Calculations on a wurtzite AlN(0001) thin-film capacitor with its top and bottom Pt(111) electrodes shorted together (8 cation planes thick, fcc Pt strained to fit the film, single domain, with 1/3 O added for each outermost cation at its top interface, polarized away from the top interface, planes counted from the interface that the polarization points away from) with r²SCAN+rVV10 (remark: not checked against measurements; an electrode reconstructed; an interface reacted) yield a DOS(EF) of cation plane 1 of 0.0029 per eV per cation, a DOS(EF) of cation plane 2 of 0.00053 per eV per cation, a DOS(EF) of cation plane 3 of 5.9e-05 per eV per cation, a DOS(EF) of cation plane 4 of 1.2e-05 per eV per cation, a DOS(EF) of cation plane 5 of 3.8e-05 per eV per cation and a DOS(EF) of cation plane 6 of 0.00024 per eV per cation.

With r²SCAN+rVV10, we obtain for a shorted capacitor of polar (Pca21) Hf0.5Zr0.5O2 (111) between Ru(0001) electrodes (6 cation planes thick, ordered alloy, hcp Ru strained to fit the film, abrupt single-domain model, polarization counted from cubic fluorite, polarized from bottom to top, with one added O atom just under cation plane 3 from the bottom (by its place in the cubic fluorite), one per 45 Å², neutral cell, planes counted from the interface that the polarization points away from) (remark: not checked against measurements; the defect may be spread over several sites) a DOS(EF) of cation plane 1 of 0.031 per eV per cation, a DOS(EF) of cation plane 2 of 0.0012 per eV per cation, a DOS(EF) of cation plane 3 of 5.8e-05 per eV per cation, a DOS(EF) of cation plane 4 of 0.00029 per eV per cation, a DOS(EF) of cation plane 5 of 0.0055 per eV per cation and a DOS(EF) of cation plane 6 of 0.11 per eV per cation.

With r²SCAN+rVV10, we obtain for a shorted Hf₀.₅Zr₀.₅O₂ FeCAP (Pca21 phase, (001) orientation) with RuAl(110) on both sides (8 cation planes thick, ordered alloy, CsCl-type RuAl strained to fit the film, abrupt single-domain model, polarization counted from cubic fluorite, with 1/2 F added for each outermost cation at its top interface, polarized toward the top interface, planes counted from the interface that the polarization points away from) (remark: not checked against measurements) a DOS(EF) of cation plane 1 of 0.059 per eV per cation, a DOS(EF) of cation plane 2 of 0.0031 per eV per cation, a DOS(EF) of cation plane 3 of 0.00022 per eV per cation, a DOS(EF) of cation plane 4 of 1.5e-05 per eV per cation, a DOS(EF) of cation plane 5 of 2.1e-05 per eV per cation and a DOS(EF) of cation plane 6 of 0.00029 per eV per cation.

With r²SCAN+rVV10, we obtain for a shorted capacitor of tetragonal (P4mm) PbZr0.5Ti0.5O3 (001) between TiC(001) electrodes (17 cation planes thick, ending in (Zr,Ti)O2, ordered alloy, rock-salt TiC strained to fit the film, abrupt single-domain model, planes counted from the interface that the polarization points away from) (remark: not checked against measurements; the electrode is strained by up to 7.7%) a DOS(EF) of cation plane 1 of 0.0059 per eV per cation, a DOS(EF) of cation plane 2 of 0.00010 per eV per cation, a DOS(EF) of cation plane 3 of 7.8e-05 per eV per cation, a DOS(EF) of cation plane 4 of 3.7e-06 per eV per cation, a DOS(EF) of cation plane 5 of 1.9e-06 per eV per cation and a DOS(EF) of cation plane 6 of 1e-07 per eV per cation.

Calculations on (001)-oriented polar orthorhombic Hf₀.₅Zr₀.₅O₂ (space group Pca2_1) between short-circuited (110)-oriented molybdenum electrodes (8 cation planes thick, ordered alloy, bcc Mo strained to fit the film, abrupt single-domain model, polarization counted from cubic fluorite, with Ru in place of the metal of the electrode's first plane at its top interface, polarized toward the top interface, planes counted from the interface that the polarization points away from) with r²SCAN+rVV10 (remark: not checked against measurements; an electrode reconstructed) yield a DOS(EF) of cation plane 1 of 0.084 per eV per cation, a DOS(EF) of cation plane 2 of 0.0041 per eV per cation, a DOS(EF) of cation plane 3 of 0.00021 per eV per cation, a DOS(EF) of cation plane 4 of 1.8e-05 per eV per cation, a DOS(EF) of cation plane 5 of 4.6e-05 per eV per cation and a DOS(EF) of cation plane 6 of 0.00055 per eV per cation.

With r²SCAN+rVV10, we obtain for a short-circuited TiN(111)/ZrO₂(001)/TiN(111) capacitor with a polar Pca2_1 film and Ti-terminated electrodes (8 cation planes thick, rock-salt TiN strained to fit the film, abrupt single-domain model, polarization counted from cubic fluorite, with 1/2 O removed for each outermost cation at its top interface, polarized away from the top interface, planes counted from the interface that the polarization points away from) (remark: not checked against measurements) a DOS(EF) of cation plane 1 of 0.29 per eV per cation, a DOS(EF) of cation plane 2 of 0.023 per eV per cation, a DOS(EF) of cation plane 3 of 0.0032 per eV per cation, a DOS(EF) of cation plane 4 of 0.00047 per eV per cation, a DOS(EF) of cation plane 5 of 0.00097 per eV per cation and a DOS(EF) of cation plane 6 of 0.010 per eV per cation.

Calculations on a shorted capacitor of tetragonal (P4mm) PbZr0.5Ti0.5O3 (001) between Cr(001) electrodes (16 cation planes thick, ending in (Zr,Ti)O2 below and PbO above, ordered alloy, bcc Cr strained to fit the film, abrupt single-domain model, polarized away from the top interface, planes counted from the interface that the polarization points away from) with r²SCAN+rVV10 (remark: not checked against measurements) yield a DOS(EF) of cation plane 1 of 0.23 per eV per cation, a DOS(EF) of cation plane 2 of 0.082 per eV per cation, a DOS(EF) of cation plane 3 of 0.030 per eV per cation, a DOS(EF) of cation plane 4 of 0.0096 per eV per cation, a DOS(EF) of cation plane 5 of 0.0045 per eV per cation and a DOS(EF) of cation plane 6 of 0.0081 per eV per cation.